Computed values

## Ga2O3 [P63/mmc]
hybrid DFT (HSE06) results
remark: doubtful: it includes the strain energy of another functional's geometry
energy relative to the C2/m structure: 86.60 meV/atom